First-principles data

amorphous In-Ga-O with In:Ga = 2:1, O atom (bonded to 2 In and 1 Ga at 1.81 to 2.17 Å), defect-free quenched configuration #6 by HSE06 on r2SCAN geometries (remark: such values missed their lab check; a learned potential made the glass) => quadrupole coupling C_Q of ¹⁷O 6.22 MHz
Al3Ni2 [P-3m1, no. 164], boron interstitial, ground-state site, B source: B2H6, by-product: H2 by r2SCAN+rVV10 on rescaled r2SCAN geometries (remark: not checked against measurements; the lowest interstitial has a host atom off its site, which may take a high barrier to reach; in the undisturbed crystal it would dissolve less, bind to vacancies more strongly and perhaps move faster) => solution energy (without zero-point energy) 1.68 eV, solution energy (with zero-point energy from r2SCAN) 1.29 eV
initially bare Ru(10-10), after adsorbing 4.4 Br per nm², reaction 1/2 Br2(g) → Br(surface), 0.92 nm² cell by rev-vdW-DF2//r2SCAN+rVV10 (remark: r2SCAN+rVV10 missed its lab check; r2SCAN+rVV10's magnetism here may be an artefact) => mean reaction energy (from zero up to this coverage) -2.54 eV, mean reaction energy (from 2.2 per nm² up to this coverage) -2.56 eV
amorphous SiO2/amorphous InGaZnO4 heterostructure, O atom (bonded to 2 Zn at 1.93 to 2.03 Å, 1 Ga at 1.95 Å and 1 In at 2.04 Å; 2.6 Å from the defect's centre; 3.4 Å into the amorphous InGaZnO4 from the interface) at an O vacancy with added Cl (charge +1; 3.3 Å into the amorphous InGaZnO4 from the interface) in a stack by HSE06 ΔSCF (remark: atoms' shifts narrowly missed their lab check; one small model of the interface; includes a wider rearrangement of the stack) => core-level O 1s binding-energy shift (relative to the same atom without the defect) 0.62 eV
reaction Mo((CH3)3CN)2(N(CH3)2)2* → Mo((CH3)3CN)(N(CH3)2)2* + (CH3)3CN* on Mo(110) precovered with 4.6 CO per nm², simulation cell of 1.75 nm² in the surface plane by harmonic transition-state theory on optB88-vdW//rev-vdW-DF2 (remark: the same calculation in rev-vdW-DF2 missed its lab check on clean surfaces' barriers; may be too fast, as any rise to the separated fragments isn't counted) => log10 of the forward rate constant in s⁻¹ (200 °C) 5.6, log10 of the forward rate constant in s⁻¹ (300 °C) 6.9, log10 of the forward rate constant in s⁻¹ (400 °C) 7.8
gas-phase dissociative ionization e⁻ + Y(NMe2)2(OH) → Y(NMe2)2 + OH⁺ + 2 e⁻ by CCSD(T)//ωB97X-D3(BJ) (remark: not checked against measurements) => thermochemical threshold energy at 0 K 18.33 eV
Pd 5-atom cluster supported on TiN(111) with a complete O layer occupying the next layer of N sites, lowest-energy geometry found, no chemical reaction with the support by r2SCAN+rVV10 (remark: this method missed its lab check; this method wrongly makes the bulk metal magnetic; an idealized termination) => energy per atom relative to the bulk metal 1.82 eV
cadmium(II) telluride, cadmium-site tungsten by DD-RSH-CAM => zero phonon line (electron capture at charge +2) 1.17 eV, relaxation energy (electron capture at charge +2) 0.33 eV, mean phonon energy (electron capture at charge +2) 15 meV, lower bound on the Huang Rhys factor (electron capture at charge +2) 21.9, classical barrier to nonradiative capture (electron capture at charge +2) 0.52 eV, emission peak if radiative (electron capture at charge +2) 0.84 eV
amorphous InGaZnO4 with 6.9 OH per nm², band of the antisymmetric C-H stretch of CH3 bonded to Al (2 modes per cell) at the reacting site before the step O-AlMe(OiPr)* + H2O → O-Al(OH)(OiPr)* + CH4 (earlier: AlMe2(OiPr) monomer binds at O-H and loses Me as CH4), 1.2 nm² cell by r2SCAN+rVV10 (remark: not checked against measurements; one small patch, and a learned potential made the glass) => infrared intensity (per cell, field normal to the surface) 1.1 km/mol
β-gallium sesquioxide [C2/m, no. 12], gallium-site iron complexed with gallium-site germanium, charge +1, spin 5/2, on the Ga site with 4 O at a mean 1.84 Å and the Ga site with 6 O at a mean 2.00 Å, about C1 symmetry, nucleus: Ge with 4 O at 1.75 to 1.77 Å, part of the defect, 3.51 Å from the atom with the most spin by PBEsol on HSE06 geometries (remark: the isotropic part lacks core polarization) => isotropic ⁷³Ge hyperfine coupling a -0.85 MHz, axial ⁷³Ge hyperfine coupling b (A∥ = a + 2b) -0.06 MHz
(101) surface of α-cristobalite SiO2 with a single-silanol density of 4.9 nm⁻², Si atom (in Cl2HO3Si; bonded to O and 2 Cl, and to O of the surface) of the adsorbed product of the step O-SiHCl2* + O3 → O-SiCl2(OOOH)* (earlier: SiHCl3 binds at O-H and loses Cl as HCl), adsorption density 0.61 nm⁻² by PBEsol ΔSCF on r2SCAN+rVV10 geometries (remark: not checked against measurements; the product may have lower forms) => core-level Si 2p3/2 binding-energy shift (relative to Si bonded to H and 3 Cl in gaseous SiHCl3) -0.50 eV
4H-carborundum, silicon-site boron complexed with silicon-site beryllium, 4H polytype, charge -1, C1 symmetry, local vibrational mode: the 2nd highest of 3, mostly of atoms other than the defect's B and Be, in a phonon gap by r2SCAN meta-GGA (remark: its lab check passed, but had no case like this) => isotope shift of the harmonic wavenumber (¹⁰B in place of ¹¹B at the defect's B) 0.7 cm-1
reaction Al(hfac)(CH3)2* → Al(CH3)2* + hfac* on Al/Cu-terminated η2-CuAl(001) (axes b < c < a), hfac: hexafluoroacetylacetonate by r2SCAN+rVV10//rev-vdW-DF2 (remark: this method puts whole depositions too far uphill) => reaction energy (each species adsorbed separately) 0.96 eV
Si(100)-(2×1):H with one H bonded to each Si of every dimer, band of the symmetric C-H stretch of CH3 bonded to C (one mode per cell) at the reacting site after the step Si-H* + Ru(EtCp)(dmpd) → Si-Ru(EtCp)* + Hdmpd (dmpd = 2,4-dimethylpentadienyl), lateral cell size 1.2 nm² by DFT (PBEsol) (remark: not checked against measurements; the product may have lower forms) => infrared intensity (per cell, field normal to the surface) 1.3 km/mol
Zn2SnO4 [P4122], Mo on Zn's site, on the 4a site with 6 O neighbours at a mean 2.13 Å by r2SCAN meta-GGA (remark: a lower state may be missing; the spin is unsure) => unpaired electrons (charge +4) 0.0, unpaired electrons (charge +3) 1, unpaired electrons (charge +2) 2, unpaired electrons (charge +1) 3, local moment on the Mo atom (charge +3, in its PAW sphere) 0.86 μB, local moment on the Mo atom (charge +2, in its PAW sphere) 1.70 μB
metallic silver [Fm-3m, no. 225], carbon diffusing interstitially by RPBE on rescaled r2SCAN geometries (remark: the same calculation in r2SCAN missed its lab check on diffusivities) => migration barrier for diffusion in three dimensions (without zero-point energy) 0.82 eV, migration barrier for diffusion in three dimensions (with zero-point energy from r2SCAN) 0.80 eV
gallium monoarsenide, tungsten interstitial, N↑ − N↓ equivalent to 3 μB at q = +3 and 2 μB at q = +2 by HISS (remark: such values missed their lab check) => emission width at 0 K (electron capture at charge +3) 0.13 eV
Cl at the Σ17 (530)[001] symmetric tilt grain boundary in bcc W, substituting on the most compressed W site, one solute atom per 0.88 nm² by r2SCAN meta-GGA (remark: this method missed its lab check) => segregation energy from a substitutional site in bulk W (negative if bound) -1.67 eV
amorphous Al3O3N, reaction Al-O + H2 → Al-H + H-O of one molecule with one Al-O bond, at one 1.79 Å bond picked as typical, with the attacked Al bonded to 2 O and 2 N, and the leaving O to 3 Al at angles of 119° and 139° to the bond by r2SCAN+rVV10 (remark: a learned potential made the glass) => calculated gap of the cell at Γ (before the molecule comes) 3.76 eV, calculated gap of the cell at Γ (with the molecule beside it, before it reacts) 3.84 eV
one additional Br atom incorporated in an amorphous TiSi matrix, average over simulation cells, lowest-energy site half occupied, in equilibrium with Br2 treated as an ideal gas by RPBE on rescaled r2SCAN geometries (remark: not checked against measurements; a site's energy may be too low, if the glass itself settled; a most stable site has a host atom moved to another place, and a lower one may have been missed; a learned potential made the glass) => log10 of the gas pressure in bar (25 °C) 37.2, log10 of the gas pressure in bar (100 °C) 31.7, log10 of the gas pressure in bar (400 °C) 21.7
anatase titanium(IV) oxide [I4_1/amd, no. 141], titanium-site manganese, charge 0, spin 3/2, about D2d symmetry, nucleus: Mn with 6 O at 1.89 to 1.90 Å, part of the defect and with the most spin by HSE06 hybrid DFT (remark: transition-metal guests' couplings missed their lab check; the orbital term is left out, and may be large) => isotropic ⁵⁵Mn hyperfine coupling a -130 MHz, axial ⁵⁵Mn hyperfine coupling b (A∥ = a + 2b) 0.42 MHz
amorphous oxide with a metal composition of In:Ga:Zn = 1:2:1, In atom (bonded to 6 O at 2.03 to 2.46 Å), defect-free quenched configuration #7 by HSE06 on r2SCAN geometries (remark: such values missed their lab check, which had only other elements; a learned potential made the glass) => quadrupole coupling C_Q of ¹¹⁵In -259 MHz
SiO2 on the polar faces of 4H-SiC, C atom (bonded to 4 Si at 1.79 to 1.86 Å; 2.8 Å from the defect's centre; 1.6 Å into the 4H-SiC from the interface at the Si face (0001) of 4H-SiC) at interstitial H (charge 0; spin moment 1 μB; 1.2 Å into the amorphous SiO2 from the interface at the Si face (0001) of 4H-SiC) in a stack by PBEsol ΔSCF on HSE06 geometries (remark: atoms' shifts narrowly missed their lab check; one small model of the interface) => initial-state part of the C 1s shift (relative to the mean line inside the 4H-SiC without the defect) -0.77 eV, final-state (screening) part of the C 1s shift (relative to the mean line inside the 4H-SiC without the defect) 0.10 eV
an O vacancy near the interface of amorphous HfO2 on amorphous SiO2, 0.6 Å into the amorphous HfO2 from interface 2, total charge 0, reaction: the O vacancy + H2 → 2 H on its cations by r2SCAN+rVV10 (remark: one path at one site in one model; not checked against measurements) => forward barrier 0.36 eV, reverse barrier 2.04 eV, reaction energy (final less initial state) -1.67 eV
reaction of BBr(NH2)2 with NH3 to form B(NH2)3 and HBr in the gas phase by transition-state theory with Eckart tunneling on ωB97M-V//ωB97X-D3(BJ) (remark: this method missed its lab check on rates) => log10 of the rate constant in cm³ molecule⁻¹ s⁻¹ (100 °C, high-pressure limit) -16.3, log10 of the rate constant in cm³ molecule⁻¹ s⁻¹ (200 °C, high-pressure limit) -15.7, log10 of the rate constant in cm³ molecule⁻¹ s⁻¹ (300 °C, high-pressure limit) -15.3, log10 of the rate constant in cm³ molecule⁻¹ s⁻¹ (400 °C, high-pressure limit) -15.0
clean Cu(111), Zn atom (bonded to 2 C, and to 2 Cu of the surface) of intact adsorbed ZnEt2, adsorption density 0.67 nm⁻² by RPBE ΔSCF on r2SCAN+rVV10 geometries (remark: its lab check passed, but had no case like this; its calibration, in a metal, may not carry over; at best metastable, as a reacted form is lower) => core-level Zn 2p3/2 binding energy (from the Fermi level, calibrated to one measured line) 1021.18 eV
a Ga vacancy near the interface of SiO2 on the polar faces of Al0.25Ga0.75N, 5.8 Å into the Al0.25Ga0.75N from interface 1, the metal face, (0001), of Al0.25Ga0.75N against SiO2, at a site bonded to 4 N by r2SCAN meta-GGA (remark: one site in one model; not converged with the cell's size; an unsure charge correction; the same calculation in HSE06 missed its lab check) => transition level above valence band of Al0.25Ga0.75N (-1/-2) 1.48 eV, transition level above valence band of Al0.25Ga0.75N (-2/-3) 1.81 eV
RuAl [Pm-3m], C-H pair (interstitial C and interstitial H), CsCl type structure, 108-site supercell, 3.10 Å apart, sharing 1 host neighbour, C beside 2 Al and 4 Ru, H beside 2 Ru and 2 Al by r2SCAN meta-GGA (remark: not checked against measurements) => binding energy (positive if they attract) -0.018 eV
titanium disilicide [Cmcm, no. 63], platinum interstitial by PBEsol on r2SCAN geometries (remark: not checked against measurements) => solution energy (against bulk Pt) 1.43 eV
α-quartz GeO2 [P3121], interstitial Ru, in the lowest form on its migration path by HSE06 hybrid DFT (remark: not checked against measurements) => relaxation volume (charge +1, Fermi level at the valence band top) 9.2 Å³, relaxation volume (charge +1, Fermi level at the conduction band bottom) 18.2 Å³
Zn4SeS3 [P-43m], H on S's site, an ordered alloy by DD-RSH-CAM (remark: this method missed its lab check) => transition level above valence band (+1/-1) 2.62 eV, transition level below conduction band (+1/-1) 1.09 eV
amorphous oxide with a metal composition of In:Ga:Zn = 2:1:3, In atom (bonded to 5 O and 1 H; to 6 O without the defect; 2.27 Å from the defect) at an O vacancy holding one H (charge -1; as H on metal; the missing O was bonded to 3 In and 1 Zn; nearest metals In at 2.0 Å, Zn at 2.4 Å, In at 2.4 Å, In at 2.5 Å and Zn at 2.9 Å) by HSE06 on r2SCAN geometries (remark: such values missed their lab check, which had only other elements; a learned potential made the glass; metals trap two of the electrons, and in HSE06 such forms are almost never as stable as charge +1; includes a lasting rearrangement of the glass) => quadrupole coupling C_Q of ¹¹⁵In -190 MHz